Calculated properties

Task: estimate the result of a mean-field microkinetic model on optB88-vdW//rev-vdW-DF2 (worse than guessing on published processes) for thermal ALD of Rh on Rh(111) from [RhCl(CO)2]2, then SiH4 (doses: 10 Pa for 2 s then 100 Pa for 10 s, with 5 s purges) (remark: this model missed its lab check; the model has no sink for the precursor's carbon, so any that stays limits growth; some by-products' volatility is assumed; unlimited, CVD-like growth from an endless supply of gas).
Answer: net Rh deposition per ALD cycle at 400 °C 220 atoms/nm²